ε-niobium nitride in P6_3/mmc, under a pressure of 1.5 GPa, starting symmetry P63/mmc; WC; density of electronic states g(E) within roughly 0.2 eV on either side of the Fermi level: 0.571 states/eV per atom